Calculated properties

With HSE06, we obtain for the Zn–N complex (ZnAl–NO) in alpha-Al2O3 (space group No. 167) (charge -1, spin 1/2, about C1 symmetry, nucleus: Al with 5 O at 1.87 to 1.98 Å and 1 N at 1.88 Å, 1.88 Å from the atom with the most spin) a quadrupole coupling eQVzz/h of ²⁷Al of -6.19 MHz, a field-gradient asymmetry η of 0.36, a net spin on the atom (in its Voronoi cell) of 0.002 electrons, a net s spin on the atom (in its PAW sphere) of -0.003 electrons, a net p spin on the atom (in its PAW sphere) of -0.003 electrons and a net d spin on the atom (in its PAW sphere) of 0.002 electrons.

Calculations on Ir on Al's site in wurtzite AlN (space group P63mc) (charge -1, spin 3/2, about C3v symmetry, nucleus: Al with 4 N at 1.89 Å, 5.12 Å from the atom with the most spin) with PBEsol on HSE06 geometries yield a quadrupole coupling eQVzz/h of ²⁷Al of 0.80 MHz and a net spin on the atom (in its Voronoi cell) of 0.004 electrons.